| Crystal | Symmetry | Case | Theory | Result |
|---|---|---|---|---|
| TaCl4 | C2/m | - | hybrid DFT (HSE06) | calculated smallest direct gap 2.15 eV; calculated Eg (with SOC) 2.10 eV |
| K2Pb2O3 | I213 | no spin | DFT (PBE) | calculated smallest direct gap 1.85 eV |
| NbCrOF5 | P1 | - | hybrid DFT (HSE06) | calculated smallest direct gap 1.97 eV |
| Cs3BiO4 | I-42m | - | hybrid DFT (HSE06) | calculated smallest direct gap 3.43 eV |
| NbLuPb2O6 | R3 | - | hybrid DFT (HSE06) | calculated smallest direct gap 4.01 eV |
| Tc2MnSrBa2O9 | R-3m | - | r²SCAN+U | calculated smallest direct gap 1.26 eV |
| TlLiRb2F6 | Fm-3m | - | PBE0 | calculated smallest direct gap 6.33 eV; theoretical density 5.24 g cm⁻³ |
| TiIn2Br6 | Fm-3m | - | HSEsol | calculated smallest direct gap 2.34 eV; theoretical density 4.79 g cm⁻³; formation energy with respect to competing phases 55 meV/atom |